amorphous InGaZnO4 of low density (4.75 g/cm³), O atom (bonded to 2 In and 1 Ga; 3.87 Å from the defect) at an O vacancy holding one H (charge +1; as H on metal; the missing O was bonded to 2 In and 1 Ga; nearest metals Ga at 1.8 Å, In at 2.3 Å, In at 2.4 Å, Ga at 3.3 Å and Zn at 3.4 Å) by HSE06 on r2SCAN geometries (remark: such values missed their lab check; a learned potential made the glass) -> C_Q (e²qQ/h) of ¹⁷O 5.26 MHz